Simulation summary

fully quasi-harmonic phonons in HSE06 (with r2SCAN's k-mesh correction) predicts that ordered Mg0.4Zn0.6Se0.2S0.8 (No. 36) has a mean linear thermal expansion at 300 K in the full quasi-harmonic approximation by HSE06 of 6.9 10⁻⁶/K.
fully quasi-harmonic phonons in HSE06 (with r2SCAN's k-mesh correction) predicts that YNiGe (Pnma) has a mean linear thermal expansion at 300 K in the full quasi-harmonic approximation by HSE06 of 13.0 10⁻⁶/K.
fully quasi-harmonic phonons in HSE06 (with r2SCAN's k-mesh correction) predicts that Nb3AsTe3 (No. 176) has a mean linear thermal expansion at 300 K in the full quasi-harmonic approximation by HSE06 of 9.3 10⁻⁶/K.
fully quasi-harmonic phonons in HSE06 (with r2SCAN's k-mesh correction) gives ZnAl2GeN4 (No. 121) a mean linear thermal expansion at 300 K in the full quasi-harmonic approximation by HSE06 of 3.5 10⁻⁶/K.